Computed values

cubic SrCaRuH₆ (F-43m) / WC (remark: doubtful: it includes the strain energy of another functional's geometry) / mixing energy relative to Sr₂RuH₆ and Ca₂RuH₆ in the Fm-3m structure 10.88 meV/atom